{"formula": "rock-salt silver chloride", "case": "neutral Vac_Ag, 32 atoms per supercell", "xc": "PBE", "remark": "doubtful", "cell spin magnetic moment [Bohr magnetons]": 0.216, "maximum site-projected spin moment [Bohr magnetons]": 0.025}
{"formula": "Ba2ZnGe2O7", "sg": "P-421m", "case": "neutral Vac_Ba, 24 atoms per supercell", "xc": "PBEsol", "cell spin magnetic moment [Bohr magnetons]": 2, "maximum site-projected spin moment [Bohr magnetons]": 0.178}